{"compound": "uncharged 180° domain wall in an NbOI2-type monolayer of NbOFCl (F above, Cl below)", "system": "started between two pairs of chains, two walls per 4 cells", "method": "r2SCAN+rVV10", "remark": "not checked against measurements; the wall may be at a saddle, and functionals differ widely", "wall energy (negative if stripes are preferred) [meV/Å]": -0.66, "wall width (from the steepest gradient between rows) [Å]": 3.3, "peak polar displacement between the walls as a share of the uniform layer's": 1.05}